| Formula | Case | Method | Ge charge in Knizia's intrinsic atomic orbital scheme [e] | Intrinsic atomic orbital charge on the 8-hydroxyquinolinate ligand [e] | Mean q_IAO per OH ligand [e] | Charge of the most positive hydrogen atom in the intrinsic atomic orbital basis [e] |
|---|---|---|---|---|---|---|
| aqueous species Ge(C9H6NO)(OH)5²⁻ | octahedral, singlet, ligand bound by 1 phenolic O; ligand, in any protonation state: 8-hydroxyquinolinate | ωB97M-V/SMD//B3LYP-D4 with no outer waters | 1.63 | -0.62 | -0.60 | 0.371 |